| Formula | Symmetry | Case | Theory | Average DOS within approximately ±0.2 eV of the Fermi level [states/eV per atom] | Spin polarization near the Fermi level [%] | Highest spin magnetic moment among all atomic sites [Bohr magnetons] |
|---|---|---|---|---|---|---|
| Mn6InGaC2 | #123 | -3% biaxial strain in the (001) plane | TPSS | 0.594 | -53.11 | 2.716 |